SiGe (R3m), +2.4% biaxial strain in the (0001) plane, other dimensions held by PET-MAD-S 1.6 (machine-learned potential) => lowest optical phonon at the zone centre (negative if imaginary) 104.1 cm⁻¹